DFT (LDA) run on anatase TiO2 with 2 Er for Ti and 1 O vacancy in 16 formula units, lowest arrangement found, stress-free, space group Pm, the ideal anatase cell's axes a ≤ b (remark: the same calculation in r2SCAN+rVV10 missed its lab check; the anatase cell is probably only metastable; functionals disagree on whether it's polar; the cell is polar, so this may be a frozen ferroelectric's response) finished: soft-mode dielectric strength normalised to the sum over all polar phonons (E ∥ c) = 0.17
DFT (LDA) run on rutile TiO2 with 4 Ti replaced by Al and 2 oxygen vacancies in a supercell of 12 formula units, one quasi-random cell, stress-free, space group Pm, the ideal rutile cell's axes a ≤ b (remark: the same calculation in r2SCAN+rVV10 missed its lab check; undoped rutile TiO2 comes out much too soft) finished: soft-mode dielectric strength normalised to the sum over all polar phonons (E ∥ c) = 0.32